Computed values

[RPBE ΔSCF on r2SCAN+rVV10 geometries] Ir(111)-(2×2) with 0.25 ML of O in fcc sites, O atom (bonded to C; accepting an H bond from O) of intact adsorbed acetylacetone (enol), 0.98 nm⁻² coverage (remark: not checked against measurements; a bond of the surface opens): core-level O 1s binding-energy shift (relative to O bonded to C in gaseous Hacac, after adding the adsorbate-free surface's work function) = -1.11 eV
[rev-vdW-DF2//r2SCAN+rVV10] clean Si(001)-(2×1) under −1.5% biaxial strain, reaction Si2H6(g) → SiH3* + SiH3* (dissociative adsorption; the two halves go to facing atoms of two dimer rows) at whichever two nearby dimer atoms give the lowest path (bare Si and bare Si), 2.29 nm² surface cell (remark: r2SCAN+rVV10 missed its lab check on barriers; a state with two lone dangling bonds may have a lower, spin-polarized form): activation energy from the adsorbed state = 0.50 eV, ETS − E(separated reactants) = -0.10 eV, Ea,rev = 1.65 eV, overall activation energy, largest rise from any state to a later one = 0.50 eV
[r2SCAN+rVV10] bare Mo(110), surface Mo atom (bonded to H and 10 Mo, and to C and Mo of the adsorbate; 0.1 Å above the adsorbate-free surface's top heavy atom; one of 2 alike) beside reacted Mo(C6H6)2 (split into C12H11Mo (on Mo) and H (on Mo)), coverage 0.89 per nm² (remark: other products may be lower): bonded Mo–H distance = 1.89 Å, shortest Mo–Mo bond = 2.63 Å, maximum Mo–Mo bond length = 3.36 Å, molybdenum–carbon bond distance to the adsorbate = 2.63 Å, d(Mo–Mo) to the adsorbate = 2.81 Å
[r2SCAN] non-crystalline Ga2O3, Ga atom (bonded to 5 O; 3.51 Å from the defect) at an O vacancy (charge +2; the missing O was bonded to 3 Ga; nearest metals Ga at 2.4 Å, Ga at 2.5 Å, Ga at 2.6 Å, Ga at 3.5 Å and Ga at 3.5 Å) (remark: not checked against measurements; a learned potential made the glass; includes a lasting rearrangement of the glass; without the cell's charged background, about 0.2 eV higher per unit of positive charge; with the core hole its sign may differ): Ga 1s binding energy shift in the initial-state approximation, relative to the Ga mean in the pristine film = 0.04 eV, Ga 1s binding energy shift in the initial-state approximation, relative to the same atom without the defect = 0.15 eV
[r2SCAN ΔSCF on r2SCAN+rVV10 geometries] α-cristobalite SiO2(101) with 4.9 single silanols per nm², C atom (in C16H41N4Nb; bonded to N and 3 C) of reacted Nb(NtBu)(NEt2)3 (turned into C16H41N4Nb (with H2 from the slab, on O)), coverage 0.61 per nm² (remark: not checked against measurements; other products may be lower): core-level C 1s binding-energy shift (relative to C bonded to N and 3 C in gaseous Nb(NtBu)(NEt2)3) = 0.78 eV, initial-state part of the C 1s shift (relative to C bonded to N and 3 C in gaseous Nb(NtBu)(NEt2)3) = 1.31 eV, final-state (screening) part of the C 1s shift (relative to C bonded to N and 3 C in gaseous Nb(NtBu)(NEt2)3) = -0.53 eV
[PBE0-D3(BJ)/SMD//B3LYP-D4 with 12 explicit outer waters] reaction [Ga(C6H6O7)(H2O)4]⁺ ⇌ [Ga(C6H5O7)(H2O)3] + H2O + H⁺ in aqueous solution, ligand, in any protonation state: citrate (remark: the same calculation in ωB97M-V/SMD missed its lab check; the method's mean absolute error on like measurements is 2.2 log units): pK_a at 25 °C = 1.9
[optB88-vdW//rev-vdW-DF2] reaction Ni(Me-amd)* + H* → Ni* + HMe-amd* on Al/Ni-terminated NiAl(110), HMe-amd: N,N'-dimethylacetamidine, Me-amd: N,N'-dimethylacetamidinate (remark: the same calculation in rev-vdW-DF2 missed its lab check; the saddle is only one stage's, and another may be higher; DFT didn't follow the whole path): reaction barrier referenced to the separately adsorbed reactants = 1.13 eV
[DD-r2SCAN] zincblende gallium arsenide, titanium replacing gallium, N↑ − N↓ equivalent to 0 μB at q = +1 and 1 μB at q = 0: offset ΔQ of the potential energy curve minima for charge states +1 and 0 = 1.41 amu^½ Å, maximum displacement of any atom between the q = +1 and q = 0 geometries = 0.05 Å
[PBE0-D3(BJ)/SMD//B3LYP-D4] ethylenediamine-assisted hydrolysis of the Si–C bond in the low-k organosilicate cluster model SiF3–CH3 in aqueous solution, associative attack at 1 molar etchant, with 3 more water molecules included explicitly (remark: this method missed its lab check): ΔG(separated reactants → reactant complex) at 25 °C = 31.1 kJ/mol, Gibbs free energy at 25 °C of adduct intermediate Int1 referenced to the infinitely separated reactants = -21.2 kJ/mol, ΔG_TS2 (Si-O bond forming + H transfer, T = 25 °C, relative to the free reactants) = 27.2 kJ/mol, Gibbs free energy of the second intermediate (adduct) relative to the separated reactants at 25 °C = 26.7 kJ/mol, Gibbs energy of the third transition state relative to the separated reactants (Si-C breaks and H transfer, 25 °C) = 116.4 kJ/mol, G_rel of the product complex (25 °C, reference: infinitely separated reactants) = -111.4 kJ/mol
[ωB97M-V//ωB97X-D3(BJ)] process MnO2(g) + e⁻ → MnO(g) + O⁺(g) + 2e⁻ (remark: not checked against measurements): thermochemical threshold at 0 K = 17.65 eV
[PBE0-D3(BJ)/SMD//B3LYP-D4 with 12 explicit outer waters] formation of [Mn(OH)(H2O)5]⁺ by H⁺-coupled single-electron reduction of [Mn(OH)2(H2O)4]⁺ in water (remark: the method's mean absolute error on like measurements is 0.19 V): standard electrode potential vs SHE = 1.13 V
[RPBE//rev-vdW-DF2] reaction Ru(dmbd)(CO)3* → Ru(dmbd)(CO)2* + CO* on Ru(0001) precovered with 7.5 NH per nm², 1.59 nm² cell, dmbd: 2,3-dimethylbutadiene (remark: the reactant is unbound in this method, so this means little; the top lies below the separated reactants or products): intrinsic activation energy of the surface step, from the adsorbed reactant = -0.38 eV
[RPBE//rev-vdW-DF2] CH3C(CH2)CH3(a) → CH3C(CH2)CH2(a) + H(a) on the Cu(111) facet (remark: not checked against measurements): reaction energy with each species adsorbed separately = 0.78 eV
[ωB97M-V/SMD//B3LYP-D4] the aqueous cleavage of the Si-N bond of Si(OH)2F-NHSiH3 (a cluster model of silicon nitride) by HF2⁻, 3 further explicit waters, etchant at 1 mol/L, associative path (remark: this method missed its lab check): ΔE_elec of the reactant complex vs. separated reactants = -56.7 kJ/mol, relative electronic energy of TS1 (Si–F formation and H transfer, separated reactants set to zero) = -32.8 kJ/mol, electronic energy ΔE of the first intermediate (an adduct) with the separated reactants as zero = -74.5 kJ/mol, electronic energy change from the isolated reactants to transition state 2 (2 transfers of hydrogen) = -42.5 kJ/mol, electronic energy of the second intermediate (adduct) relative to the isolated reactants = -84.3 kJ/mol, relative electronic energy of TS3 (Si-N scission, separated reactants set to zero) = -77.7 kJ/mol
[binary-encounter-Bethe (BEB) theory on Hartree-Fock orbitals with an ωB97M-V threshold] gaseous HfCl(NMe2)3, name: chlorotris(dimethylamido)hafnium (remark: not checked against measurements; Hartree-Fock's electronic state may differ from DFT's): electron-impact TICS at 10 eV = 1.04 Å², electron-impact TICS at 12 eV = 2.18 Å², electron-impact TICS at 15 eV = 4.97 Å², electron-impact TICS at 20 eV = 11.4 Å², electron-impact TICS at 30 eV = 21.0 Å², electron-impact TICS at 50 eV = 29.0 Å²
[harmonic transition-state theory on r2SCAN+rVV10//rev-vdW-DF2] splitting of adsorbed O2 into 2 adsorbed oxygen atoms on the rhodium (111) surface bearing 1.3 acetylacetonate groups per square nanometer, 1.57 nm² cell, acac: acetylacetonate (remark: the same calculation in rev-vdW-DF2 missed its lab check on clean surfaces' barriers; the slab's lower magnetic state isn't used): log₁₀ of the forward rate constant kf (s⁻¹) at 200 °C = 11.8, log₁₀ of the forward rate constant kf (s⁻¹) at 300 °C = 12.1, log₁₀ of the forward rate constant kf (s⁻¹) at 400 °C = 12.2, lg(k_rev/s⁻¹) at 300 °C, site-normalised, unit coverages = -12.3
[LAK on r2SCAN geometries] R3m InGaZnO4 with 25% of the Ga atoms replaced by Sn (3.1×10²¹ cm⁻³), layered Ga/Zn ordering, periodically repeated neutral impurities, r2SCAN lattice of the pure host crystal, spin-orbit coupling not included (remark: the same calculation in HSE06 missed its lab check): Burstein–Moss shift of the undoped host at the same electron concentration in the rigid-band approximation = 1.960 eV, m*_opt (undoped host, rigid bands, same electron concentration) = 0.646 m_0, unscreened plasma energy of the undoped host in the rigid-band approximation at the same electron concentration = 2.56 eV
[r2SCAN+rVV10] ZrO2 with the monoclinic P21/c structure, Al acceptors on 6.25% of the cation sublattice, O-site vacancies (1.56%) providing charge compensation, film constrained in plane to the (001) net of the polar phase, biaxially strained by 0%, own lowest-energy orientation, alloy modeled by one Zr30Al2O63 SQS: ECN(Al) = 5.2, d_mean(Al), bond length = 1.924 Å, ECN(Zr) = 6.6, d_mean(Zr), bond length = 2.134 Å, ECN(O) = 3.3, d_mean(O), bond length = 2.119 Å
[harmonic transition-state theory on r2SCAN+rVV10//rev-vdW-DF2] WO2Br(a) → WOBr(a) + O(a) on the W(110) facet (remark: the same calculation in rev-vdW-DF2 missed its lab check on barriers): log₁₀ of the forward rate constant kf (s⁻¹) at 200 °C = 11.6, log₁₀ of the forward rate constant kf (s⁻¹) at 300 °C = 11.8, log₁₀ of the forward rate constant kf (s⁻¹) at 400 °C = 12.0, lg(k_rev/s⁻¹) at 300 °C, site-normalised, unit coverages = 3.3
[rev-vdW-DF2] β-Si3N4(0001) with surface densities of 6.0 nm⁻² for NH2 and 6.0 nm⁻² for NH, band of the Si-N stretch of NH2 bonded to Si (mixed with the motion of the slab's own bonds; one mode per cell) at the reacting site after the step N-H* + HfCp(NMe2)3 → N-Hf(C5H5)(NMe2)2* + HNMe2, cell area 1.5 nm² (remark: the product may have lower forms): average bond length for the stretching mode = 1.733 Å
[LDA] Si-substituted wurtzite Al0.67Sc0.33N (cation-site fraction 6.25%) with compensating cation vacancies (cation-site fraction 2.08%), stress-free, single Al28Sc16Si3N48 special quasirandom structure, collective polarization reversal through the hexagonal-BN-like intermediate (remark: not checked against measurements): transition-state energy for polarization switching, relative to the initial polar state = 69.8 meV per formula unit, relative energy of the reversed state (initial state = 0, dopants not redistributed) = -3.3 meV per formula unit, ferroelectric polarization Ps along c, half of the total reversal 2P_s = 110.9 μC cm⁻²
[HSE06 on r2SCAN geometries] low-density amorphous structure of InGaZnO4 at 5.53 grams per cubic centimetre, O vacancy holding one H (charge 0; as H on metal; the missing O was bonded to 1 In, 1 Ga and 1 Zn; nearest metals Zn at 1.8 Å, In at 2.4 Å, Ga at 2.8 Å, In at 3.2 Å and Zn at 3.4 Å) (remark: not checked against measurements; a learned potential made the glass; it may ionize in a larger cell; this form is never the stable one in HSE06): standard deviation of the complete electron paramagnetic resonance line shape from hyperfine coupling to indium, gallium and hydrogen nuclei = 626.9 mT, overall ESR hyperfine broadening from In, Ga and H nuclei (standard deviation σ, single dominant nucleus excluded) = 13.8 mT, PR_spin (fraction of cell, ≈170 atoms) = 0.021
[r2SCAN+rVV10] freestanding (111)-oriented monoclinic HfO2 (P21/c) thin film with a thickness of 3 cation layers, uncapped, lattice free to relax in plane, pre-relaxation areas (remark: not checked against measurements): average surface M–O_2c bond length = 1.98 Å, mean Bader charge qB of μ_2-O at the surface = -1.26 e, average surface M–O_3c bond length = 2.12 Å, mean Bader charge qB of μ_3-O at the surface = -1.33 e, average surface M–O_4c bond length = 2.19 Å, mean Bader charge qB of μ_4-O at the surface = -1.34 e
[one-shot HSE06 on r2SCAN+rVV10 orbitals and geometries] free-standing α-PbO2-type (Pbcn) TiO2(001) slab with 4 cation layers, indexed with a = 4.5 Å, b = 5.5 Å, c = 4.9 Å, no adsorbates (remark: not checked against measurements): γ_surf (mean of both faces) = 1.12 J/m2
[rev-vdW-DF2] the reaction CH3CH* → CH3* + CH* on Ni-terminated δ-Ni2Si(100) (axes b < a < c) (remark: this method missed its lab check): intrinsic activation energy of the surface step, from the adsorbed reactant = 1.22 eV
[ωB97M-V with measured sublimation enthalpies and rev-vdW-DF2's formation energy of the solid] reaction 1/2 [CoCl2]2(g) + 6 SiH2I2(g) → CoSi2(s) + 3 SiI4(g) + SiCl2(g) + 6 H2(g) (remark: this method missed its lab check): reaction enthalpy at 298 K = -1.94 eV
[r2SCAN with HSE06 band edges] α-beryllium oxide, nickel at an interstitial site, each chemical potential set to the energy per atom of the pure element (remark: a lower state may be missing; not checked against measurements): formation energy for EF in the middle of the band gap = 8.53 eV, favoured charge state with the Fermi energy at the middle of the band gap = 1 e
[LAK on r2SCAN geometries] indium gallium oxide (amorphous, 1 In per 5 Ga), O atom (bonded to 3 Ga; 1.86 Å from the defect) at interstitial H (charge -1; as a hydroxyl; nearest metals Ga at 2.5 Å, In at 2.6 Å, Ga at 2.7 Å, Ga at 3.0 Å and Ga at 3.1 Å) (remark: such values missed their lab check; a learned potential made the glass; metals trap two of the electrons, and in HSE06 such forms are almost never as stable as charge +1): NQCC C_Q for ¹⁷O = 3.73 MHz
[r2SCAN + T-matrix] diamond (carbon), substitutional chromium, neutral charge state, spin magnetic moment 2 μB (remark: not checked against measurements; leaves out scattering by the defect's spin or reorientation): resonance frequency for phonon scattering = 7.3 THz
[binary-encounter-Bethe (BEB) theory on Hartree-Fock orbitals with an ωB97M-V threshold] gaseous CH2Cl, name: chloromethyl radical (remark: not checked against measurements): electron-impact TICS at 70 eV = 5.88 Å², electron-impact TICS at 100 eV = 5.67 Å², electron-impact TICS at 200 eV = 4.42 Å², electron-impact TICS at 500 eV = 2.55 Å², electron-impact TICS at 1000 eV = 1.53 Å²
[PBE0-D3(BJ)//ωB97X-D3(BJ)] gas-phase ion-pair formation e⁻ + GeCl2(NMe2)2 → GeCl2(NMe2)⁻ + NMe2⁺ + e⁻ (remark: not checked against measurements; a ground state's spin is unsure; the ion is taken intact, though it has a lower isomer): thermochemical threshold at 0 K = 8.60 eV
[transition-state theory on rev-vdW-DF2//r2SCAN+rVV10] clean Si(001) 2×1, reaction Si3H8(g) → SiH(SiH3)2* + H* (dissociative adsorption; SiH(SiH3)2 goes to the Ge atom and H to the Si atom) at the two atoms of one dimer (bare Si and bare Ge), 2.36 nm² surface cell (remark: r2SCAN+rVV10 missed its lab check on barriers): log10 of the number of barrier crossings per second per free site from the gas at 1 Torr, 400 °C = 2.7, log10 of the number of barrier crossings per second per free site from the gas at 1 Torr, 600 °C = 2.1, log10 of the number of barrier crossings per second per free site from the gas at 1 Torr, 800 °C = 1.7, log10 of the number of barrier crossings per second per free site from the gas at 1 Torr, 1000 °C = 1.5, log k (base 10, s⁻¹) referenced to the adsorbed state, T = 400 °C = 8.9, log k (base 10, s⁻¹) referenced to the adsorbed state, T = 600 °C = 9.5